First-principles data

W(NtBu)2(NMe2)2 adsorbed on fluorinated rutile SnO2(110), with 4.7 terminal F and 4.7 bridging F per nm², not dissociated, surface concentration 0.58E14 cm-2
functional: RPBE-D3//r2SCAN+rVV10
remark: not checked against measurements; its spin isn't that in which it was relaxed; the gap nearly closes, so it's sensitive to the cell and method; depends on the slab's thickness
adsorption energy (negative if bound): -2.17 eV

SiH(NMe2)3 adsorbed on bare hexagonal La2O3(0001), not dissociated, surface concentration 0.83E14 cm-2
functional: ωB97M-V//r2SCAN+rVV10
remark: not checked against measurements
adsorption energy (negative if bound): -1.46 eV

atomic Cl on mixed-terminated (Ni/Si) NiSi(111) precovered with 3.5 N(CH$_3$)$_2$ species per nm², slab cell with a surface area of 1.16 nm²
functional: rev-vdW-DF2
remark: this method missed its lab check on clean surfaces
adsorption energy (negative if bound): -3.50 eV
change in adsorption energy from the clean surface (positive if weaker): 0.34 eV

SiH$_3$N(CH$_3$)$_2$ on the Si-terminated (112) surface of tetragonal WSi$_2$ bearing 4.8 CH$_3$ species per nm², slab cell with a surface area of 1.24 nm²
functional: r2SCAN+rVV10//rev-vdW-DF2
remark: the same calculation in rev-vdW-DF2 missed its lab check on clean surfaces
adsorption energy (negative if bound): -0.34 eV

CO adsorbate on Si-terminated NbSi$_2$(10-12) bearing 11.7 O atoms nm⁻², slab cell with a surface area of 1.53 nm²
functional: optB88-vdW//rev-vdW-DF2
remark: the same calculation in rev-vdW-DF2 missed its lab check on clean surfaces; the surface itself rearranges; the layer rearranges into a higher form than its reference, and a lower one may exist; the layer has a lower arrangement that the search missed; may include a further rebuilding of the surface
adsorption energy (negative if bound): -1.27 eV
change in adsorption energy from the clean surface (positive if weaker): 0.10 eV

AlEt3 adsorbed on Si(100)-(2×1), with one F on each dimer atom, not dissociated, surface concentration 0.85E14 cm-2
functional: r2SCAN+rVV10
remark: not checked against measurements; counts from the monomer, though the vapour can be largely dimers; at best metastable, as a reacted form is lower in r2SCAN+rVV10
adsorption energy (negative if bound): -0.75 eV

CF$_2$ on unpassivated GaP(110), not dissociated, surface concentration 0.80E14 cm-2
functional: r2SCAN+rVV10
remark: this method missed its lab check; a bond of the surface opens
adsorption energy (negative if bound): -1.40 eV

Ru(EtCp)2 adsorbed on Ge(100)-(2×1), with one OH and one H on each dimer, and every OH on the same side of the row, not dissociated, surface concentration 0.78E14 cm-2
functional: HSE06-D3//r2SCAN+rVV10
remark: not checked against measurements
adsorption energy (negative if bound): -0.94 eV

cyclo[CH$_2$CH$_2$CH$_2$CH$_2$CH$_2$]* on Si/Ti-terminated C54-type TiSi$_2$ (131) (cell axes a < b < c)
functional: optB88-vdW//rev-vdW-DF2
remark: the same calculation in rev-vdW-DF2 missed its lab check
adsorption energy (negative if bound): -0.83 eV
formation energy (against CH4(g) and H2(g)): 2.65 eV

SiH$_3$N(CH$_3$)$_2$/NiSi$_2$(111) (Si termination, PF$_3$ precoverage 1.7 nm⁻²), slab cell with a surface area of 1.15 nm²
functional: optB88-vdW//rev-vdW-DF2
remark: the same calculation in rev-vdW-DF2 missed its lab check on clean surfaces; an adsorbed state may be short-lived
adsorption energy (negative if bound): -1.47 eV
change in adsorption energy from the clean surface (positive if weaker): -0.51 eV

PF$_3$ on the (111) surface of rhodium precovered with 6.0 phosphorus atoms per nm², slab cell with a surface area of 1.01 nm²
functional: optB88-vdW//rev-vdW-DF2
remark: the same calculation in rev-vdW-DF2 missed its lab check on clean surfaces
adsorption energy (negative if bound): -1.61 eV
change in adsorption energy from the clean surface (positive if weaker): 0.20 eV

AsH$_3$ adsorption complex on an isolated two-dimensional WSe$_2$ single layer, not dissociated, surface concentration 0.66E14 cm-2
functional: r2SCAN+rVV10
remark: not checked against measurements
adsorption energy (negative if bound): -0.19 eV

SiCl$_4$ adsorbed on Si-terminated IrSi(011) (axes b < a < c) precovered with 7.6 Si per nm², slab cell with a surface area of 1.57 nm²
functional: optB88-vdW//rev-vdW-DF2
remark: the same calculation in rev-vdW-DF2 missed its lab check on clean surfaces
adsorption energy (negative if bound): -0.53 eV
change in adsorption energy from the clean surface (positive if weaker): 0.02 eV

SiMe4 adsorbed on a free monolayer of WS2, not dissociated, surface concentration 0.72E14 cm-2
functional: r2SCAN+rVV10
remark: not checked against measurements
adsorption energy (negative if bound): -0.34 eV

CO2 adsorbed on Si-terminated Mo3Si(110) precovered with 17.0 O per nm², 1.35 nm² cell
functional: rev-vdW-DF2
remark: this method missed its lab check on clean surfaces; the surface itself rearranges; the layer rearranges into a lower form than its reference; an adsorbed state may be short-lived; the layer has a lower arrangement that the search missed; the search may have missed a lower arrangement of the layer; may include a further rebuilding of the surface
adsorption energy (negative if bound): -0.30 eV

SiH$_4$ on Ir(211) with 1.6 hfac nm⁻² preadsorbed, 1.82 nm² cell, hfac: hexafluoroacetylacetonate
functional: optB88-vdW//rev-vdW-DF2
remark: the same calculation in rev-vdW-DF2 missed its lab check on clean surfaces; it may split as it lands
adsorption energy (negative if bound): -0.34 eV

SiH$_3$(NiPr$_2$) on unpassivated GaAs(110), not dissociated, surface concentration 0.74E14 cm-2
functional: HSE06-D3//r2SCAN+rVV10
remark: the same calculation in r2SCAN+rVV10 missed its lab check
adsorption energy (negative if bound): -1.00 eV

HfCp(NMe2)3 adsorbed on bare Ni(111), coverage 1.20 per nm², intact
functional: rev-vdW-DF2
remark: the same calculation in r2SCAN+rVV10 missed its lab check; partly dissociated, with a bond stretched by over 18%
adsorption energy (negative if bound): -2.55 eV

HNMe2 adsorbed on fluorinated wurtzite ZnO(0001), with 5.6 bridging F per nm², not dissociated, surface concentration 0.92E14 cm-2
functional: rev-vdW-DF2//r2SCAN+rVV10
remark: not checked against measurements; the slab has an unscreened polarization field; a bond of the surface opens
adsorption energy (negative if bound): -1.55 eV

adsorbed SiH$_3$Cl on CoSi(100) (mixed Co/Si termination, Cl precoverage 8.5 nm⁻²), slab cell with a surface area of 1.17 nm²
functional: RPBE//rev-vdW-DF2
remark: the same calculation in rev-vdW-DF2 missed its lab check on clean surfaces; the surface itself rearranges; an adsorbed state may be short-lived
adsorption energy (negative if bound): 0.13 eV

SiF$_4$* on CsCl-structured RuSi(110), Ru/Si-terminated, precovered with 3.1 Cl nm⁻², slab cell with a surface area of 0.97 nm²
functional: optB88-vdW//rev-vdW-DF2
remark: the same calculation in rev-vdW-DF2 missed its lab check on clean surfaces
adsorption energy (negative if bound): -0.35 eV
change in adsorption energy from the clean surface (positive if weaker): -0.07 eV

Ru(tmm)(CO)3 adsorbed on Ru(10-15) precovered with 2.4 tmm per nm², 1.69 nm² cell, tmm: trimethylenemethane
functional: rev-vdW-DF2
remark: this method missed its lab check on clean surfaces; a ligand is bound by another atom than usual
adsorption energy (negative if bound): -3.28 eV

Al(iPr-amd)Cl2 adsorbed on Al-terminated NiAl(100), iPr-amd: N,N'-diisopropylacetamidinate
functional: r2SCAN+rVV10//rev-vdW-DF2
remark: the same calculation in rev-vdW-DF2 missed its lab check
adsorption energy (negative if bound): -2.86 eV
formation energy (against Al(s), CH4(g), NH3(g), HCl(g) and H2(g)): 0.90 eV

CO$_2$* on Si-terminated HfSi(210) (cell axes b < c < a)
functional: optB88-vdW//rev-vdW-DF2
remark: the same calculation in rev-vdW-DF2 missed its lab check
adsorption energy (negative if bound): -1.41 eV
formation energy (against H2O(g), CH4(g) and H2(g)): 0.47 eV